| crystal | system | method | remark | result |
|---|---|---|---|---|
| bare Cu(100) | W atom (in Cl4W; bonded to 4 Cl, and to 3 Cu of the surface) of the adsorbed product of the step WCl5 → WCl4* + Cl*, coverage 0.99 per nm² | r2SCAN ΔSCF on r2SCAN+rVV10 geometries | not checked against measurements; may be in another magnetic state; the product may have lower forms; less sure for a transition metal in a compound | core-level W 4f7/2 binding-energy shift (relative to W bonded to 6 F in gaseous WF6, after adding the adsorbate-free surface's work function) -9.96 eV; initial-state part of the W 4f7/2 shift (relative to W bonded to 6 F in gaseous WF6, after adding the adsorbate-free surface's work function) -4.49 eV; final-state (screening) part of the W 4f7/2 shift (relative to W bonded to 6 F in gaseous WF6, after adding the adsorbate-free surface's work function) -5.47 eV |
| Mo(110)-(2×1) with 0.5 ML of O in threefold hollow sites | W atom (bonded to 5 Cl, and to O of the surface) of intact adsorbed WCl5, surface coverage 0.89 nm⁻² | r2SCAN ΔSCF on r2SCAN+rVV10 geometries | not checked against measurements; partly dissociated, with a bond stretched by over 18%; at best metastable, as a reacted form is lower; about the mean of a spin-split line; may include a change of magnetic state; less sure for a transition metal in a compound | core-level W 4f7/2 binding-energy shift (relative to W bonded to 6 F in gaseous WF6, after adding the adsorbate-free surface's work function) -8.41 eV; final-state (screening) part of the W 4f7/2 shift (relative to W bonded to 6 F in gaseous WF6, after adding the adsorbate-free surface's work function) -4.48 eV |
| HfO$_{2}$($\bar{1}$11) (monoclinic, hydroxylated, 2.3 terminal OH nm⁻² + 2.3 bridging OH nm⁻²) | W atom (in C12H30N4W; bonded to 4 N, and to 2 O of the surface) of reacted W(NtBu)2(NMe2)2 (turned into C12H31N4OW (with OH from the slab, on Hf and O)), surface coverage 0.57 nm⁻² | PBEsol ΔSCF on r2SCAN+rVV10 geometries | not checked against measurements; other products may be lower; less sure for a transition metal in a compound | core-level W 4f7/2 binding-energy shift (relative to W bonded to 4 N in gaseous W(NtBu)2(NMe2)2) 0.34 eV |
| AlN(10-10), with one NH2 on each top Al and one H on each top N | W atom (in F5W; bonded to 5 F, and to 2 N of the surface) of reacted WF6 (split into F5H2NW (with NH2 from the slab, on N) and F (on Al)), coverage 1.08 per nm² | PBEsol ΔSCF on r2SCAN+rVV10 geometries | not checked against measurements; other products may be lower; less sure, as electrons probably drifted into a level that the hole pulls down; less sure for a transition metal in a compound | core-level W 4f7/2 binding-energy shift (relative to W bonded to 6 F in gaseous WF6) -4.93 eV |
| α-cristobalite SiO$_{2}$(101) surface with 4.9 single silanol groups per nm² | W atom (in F4H3N2W; bonded to 4 F and 2 N, and to O of the surface) of the adsorbed product of the step O-WF5* + N2H4 → O-WF4(NHNH2)* + HF (earlier: WF6 binds at O-H and loses F as HF), surface coverage 0.61 nm⁻² | PBEsol ΔSCF on r2SCAN+rVV10 geometries | not checked against measurements; the product may have lower forms; less sure, as electrons probably drifted into a level that the hole pulls down; less sure for a transition metal in a compound | core-level W 4f7/2 binding-energy shift (relative to W bonded to 6 F in gaseous WF6) -3.23 eV |